Calculated properties

According to hybrid DFT (HSE06), an As_2O≡Ga• centre near the interface of Al2O3 on cation-terminated In0.5Ga0.5As(001) (0.5 Å into the In0.5Ga0.5As from interface 1, the upper cation-terminated (001) face of In0.5Ga0.5As against Al2O3, total charge +1, reaction: Ga-H + H in a bond of the channel → bare Ga + H2) (remark: one path at one site in one model; the bonds that change differ from those named; the reactants have a lower arrangement; the products have a lower arrangement; not checked against measurements) has an energy difference between final and initial states, E_f − Ei of -0.29 eV.

According to harmonic transition-state theory on rev-vdW-DF2, the reaction CH3C(O)2CHC(CH2)O* → CH3C(O)2CC(CH2)O* + H* on Mo(111) (remark: this method missed its lab check on barriers) has a log10 of the forward rate constant in s⁻¹ at 200 °C of 5.6, a log10 of the forward rate constant in s⁻¹ at 300 °C of 6.9, a log10 of the forward rate constant in s⁻¹ at 400 °C of 7.9 and a log10(k_rev/s⁻¹) at 300 °C, per site at unit coverages of 4.5.

According to r2SCAN+rVV10, one Ar atom in Si36F8O68 model of FSG (SiOF) containing 7 atom % F (at rest in the lowest-energy site of one cell, centered 3.35 Å from the nearest atom of the pristine glass, shortest contact Ar–O 3.36 Å) (remark: the glass is a bond-switching model) has an ω_harm of the guest (highest mode, fixed host) of 50 cm^-1, an ω_harm of the guest (2nd highest mode, fixed host) of 40 cm^-1 and a 3rd highest harmonic frequency of the guest (host atoms fixed) of 20 cm^-1.

According to DFT-PBEsol, diffusion of the pair of substitutional Ge and a vacancy on Si sites along the Σ19 (331)[1-10] symmetric tilt grain boundary in diamond-cubic Si (with charge 0) (remark: not checked against measurements; not relaxed in its magnetic state) has a ΔE_seg (reference: same defect in bulk Si, < 0 favors segregation) of -0.91 eV.

At the PBE0-D3(BJ)//ωB97X-D3(BJ) level, gaseous SiH(NH2) (name: amidohydridosilicon) (remark: not checked against measurements; more diffuse functions might bind the anion more; the ion is at best metastable) shows an adiabatic electron affinity (AEA) of 0.07 eV and a vertical detachment energy of the anion of 0.28 eV.

At the LAK on r2SCAN geometries level, an O atom (bonded to 1 In, 1 Ga and 1 Zn; 3.15 Å from the defect) at interstitial H (charge -1; as a hydroxyl; nearest metals Ga at 2.4 Å, Zn at 2.5 Å, Zn at 2.6 Å, Ga at 2.8 Å and Ga at 3.0 Å) in amorphous multicomponent oxide with In, Ga and Zn cations in a mole ratio of 1:1:4 (remark: such values missed their lab check; a learned potential made the glass; it may ionize in a larger cell; metals trap two of the electrons, and in HSE06 such forms are almost never as stable as charge +1) shows a ¹⁷O C_Q of 4.85 MHz.

At the B2GP-PLYP-D3(BJ)//ωB97X-D3(BJ) level, the gas-phase dissociative electron attachment e⁻ + CMe4 → tBu⁻ + CH3 (parent molecule: neopentane) (remark: not checked against measurements) shows a thermochemical threshold Eth(0 K) of 3.70 eV.

According to r2SCAN+rVV10//rev-vdW-DF2, CH3CHC(CH)CHCHCH* dissociation to CHCHCHCCH* + CH3CH* on CoSi2(111)-Si (remark: not checked against measurements) has a ΔEr (each adsorbed species calculated separately) of -0.05 eV.